With GGA-PBE, we obtain for Al3ScO6 in R3 (remark: doubtful) a m_h* (harmonic average over directions) of 1.084 mₑ. With GGA-PBE, we obtain for ordered Sc0.75In0.25N in C2/m a m_h* (harmonic average over directions) of 0.432 mₑ.